Simulation summary

- beta-Si3N4 in P63/m, Se on N's site, on the N site with 3 Si neighbours at a mean 1.74 Å, net spin 1 μB at charge -2 and 0 μB at charge -3: r2SCAN meta-GGA (remark: it has rearranged away from the named sites; one charge is never the lowest (negative U); such values missed their lab check) Franck–Condon relaxation energy in charge state -2 after a vertical transition from charge state -3 1.34 eV, Franck–Condon relaxation energy in charge state -3 after a vertical transition from charge state -2 1.01 eV
- InGaZnO4 in P2/m, Zn on Ga's site next to interstitial H, with its cations ordered, net spin 1 μB at charge +1 and 0 μB at charge 0: HISS (remark: from an extrapolated curve; such values missed their lab check) Franck–Condon relaxation energy in charge state +1 after a vertical transition from charge state 0 1.07 eV, Huang–Rhys factor for lattice relaxation after the charge-state change 0 → +1, evaluated in charge state +1 35
- monoclinic HfO2 in P21/c, S on O's site, on the O site with 3 Hf neighbours at a mean 2.08 Å, net spin 1 μB at charge +3 and 0 μB at charge +2: DD-r2SCAN (remark: it has rearranged away from the named sites; one charge is never the lowest (negative U); such values missed their lab check) Franck–Condon relaxation energy in charge state +3 after a vertical transition from charge state +2 1.22 eV, Huang–Rhys factor for lattice relaxation after the charge-state change +2 → +3, evaluated in charge state +3 29, effective harmonic phonon energy of the q = +3 potential energy curve in the +3/+2 configuration coordinate diagram 36 meV, Franck–Condon relaxation energy in charge state +2 after a vertical transition from charge state +3 1.62 eV, Huang–Rhys factor for lattice relaxation after the charge-state change +3 → +2, evaluated in charge state +2 50, effective harmonic phonon energy of the q = +2 potential energy curve in the +3/+2 configuration coordinate diagram 29 meV
- 4H-silicon carbide in No. 186, Pd-on-Si substitution, on the hexagonal site of Si, net spin 3 μB at charge -1 and 2 μB at charge -2: HISS (remark: such values missed their lab check) Franck–Condon relaxation energy in charge state -1 after a vertical transition from charge state -2 0.29 eV, Huang–Rhys factor for lattice relaxation after the charge-state change -2 → -1, evaluated in charge state -1 4.0, effective harmonic phonon energy of the q = -1 potential energy curve in the -1/-2 configuration coordinate diagram 61 meV, Franck–Condon relaxation energy in charge state -2 after a vertical transition from charge state -1 0.29 eV, Huang–Rhys factor for lattice relaxation after the charge-state change -1 → -2, evaluated in charge state -2 4.0, effective harmonic phonon energy of the q = -2 potential energy curve in the -1/-2 configuration coordinate diagram 62 meV
- wurtzite gallium nitride, Sc-on-Ga substitution paired with a vacancy on the N sublattice, net spin 0 μB at charge +1 and 1 μB at charge 0: DD-r2SCAN (remark: such values missed their lab check) Franck–Condon relaxation energy in charge state +1 after a vertical transition from charge state 0 0.67 eV, Huang–Rhys factor for lattice relaxation after the charge-state change 0 → +1, evaluated in charge state +1 20, effective harmonic phonon energy of the q = +1 potential energy curve in the +1/0 configuration coordinate diagram 28 meV, Franck–Condon relaxation energy in charge state 0 after a vertical transition from charge state +1 0.66 eV, Huang–Rhys factor for lattice relaxation after the charge-state change +1 → 0, evaluated in charge state 0 19, effective harmonic phonon energy of the q = 0 potential energy curve in the +1/0 configuration coordinate diagram 29 meV
- α-quartz silica, Mg-on-Si substitution paired with a H interstitial defect, net spin 1 μB at charge -2 and 0 μB at charge -3: r2SCAN meta-GGA (remark: one charge is never the lowest (negative U); the pair isn't bound at some charges; an unsure charge correction; such values missed their lab check) Franck–Condon relaxation energy in charge state -2 after a vertical transition from charge state -3 2.64 eV, Franck–Condon relaxation energy in charge state -3 after a vertical transition from charge state -2 2.96 eV
- silicon-I, C on a lattice site paired with Zn on a lattice site, net spin 1 μB at charge -1 and 0 μB at charge -2: DD-r2SCAN (remark: such values missed their lab check) Franck–Condon relaxation energy in charge state -1 after a vertical transition from charge state -2 0.13 eV, Huang–Rhys factor for lattice relaxation after the charge-state change -2 → -1, evaluated in charge state -1 5.5, effective harmonic phonon energy of the q = -1 potential energy curve in the -1/-2 configuration coordinate diagram 23 meV, Franck–Condon relaxation energy in charge state -2 after a vertical transition from charge state -1 0.16 eV, Huang–Rhys factor for lattice relaxation after the charge-state change -1 → -2, evaluated in charge state -2 6.0, effective harmonic phonon energy of the q = -2 potential energy curve in the -1/-2 configuration coordinate diagram 27 meV
- diamond (carbon), Hf on a lattice site, net spin 1 μB at charge +1 and 0 μB at charge 0: HSE06 hybrid DFT (remark: such values missed their lab check) Franck–Condon relaxation energy in charge state +1 after a vertical transition from charge state 0 0.28 eV, Huang–Rhys factor for lattice relaxation after the charge-state change 0 → +1, evaluated in charge state +1 10, effective harmonic phonon energy of the q = +1 potential energy curve in the +1/0 configuration coordinate diagram 28 meV, Franck–Condon relaxation energy in charge state 0 after a vertical transition from charge state +1 0.33 eV, Huang–Rhys factor for lattice relaxation after the charge-state change +1 → 0, evaluated in charge state 0 11, effective harmonic phonon energy of the q = 0 potential energy curve in the +1/0 configuration coordinate diagram 31 meV
- α-alumina in No. 167, Ir-on-Al substitution, net spin 1 μB at charge +1 and 0 μB at charge 0: HISS (remark: such values missed their lab check) Franck–Condon relaxation energy in charge state +1 after a vertical transition from charge state 0 1.05 eV, Huang–Rhys factor for lattice relaxation after the charge-state change 0 → +1, evaluated in charge state +1 12, effective harmonic phonon energy of the q = +1 potential energy curve in the +1/0 configuration coordinate diagram 84 meV, Franck–Condon relaxation energy in charge state 0 after a vertical transition from charge state +1 1.06 eV, Huang–Rhys factor for lattice relaxation after the charge-state change +1 → 0, evaluated in charge state 0 12, effective harmonic phonon energy of the q = 0 potential energy curve in the +1/0 configuration coordinate diagram 83 meV
- diamond-cubic germanium, N on a lattice site paired with Si on a lattice site, net spin 0 μB at charge +1 and 1 μB at charge 0: r2SCAN meta-GGA (remark: one charge would lose its carrier to a band; from an extrapolated curve; such values missed their lab check) Franck–Condon relaxation energy in charge state +1 after a vertical transition from charge state 0 0.27 eV, Huang–Rhys factor for lattice relaxation after the charge-state change 0 → +1, evaluated in charge state +1 15